* free-standing (111) slab of polar orthorhombic (Pca21) HfO2 with 5 cation layers, polar axis c, 1×2 cell, with 1 × (OH⁻ added on the positive face and H⁺ added on the negative face) per 90 Å² cell: r2SCAN+rVV10 (remark: not checked against measurements) cation sublattice layer spacing L1–L2 (L1 at the positive face of the polarization P) 2.953 Å, cation sublattice layer spacing L2–L3 (L1 at the positive face of the polarization P) 2.944 Å, cation sublattice layer spacing L3–L4 (L1 at the positive face of the polarization P) 2.947 Å, cation sublattice layer spacing L4–L5 (L1 at the positive face of the polarization P) 2.933 Å